DFT results

With HISS, we obtain for a Re atom occupying a Ru lattice site (Re_{Ru}) in layered perovskite Sr2RuO4 (1 in 5) (remark: doubtful: the cell isn't fully relaxed) a density of states N(E) averaged over approximately E_F ± 0.4 eV of 0.024 states/eV per atom, a spin polarization near the Fermi level of -99.89 %, a total spin moment per cell of 9 μ_B and a maximum local spin moment of 1.151 μ_B.